Computed values

formula	space group	case	theory	formation energy [eV]
SnO2	Pnma	neutral Sn vacancy (site 2 of 2), 48-atom cell, O-rich	DFT-r2SCAN	6.86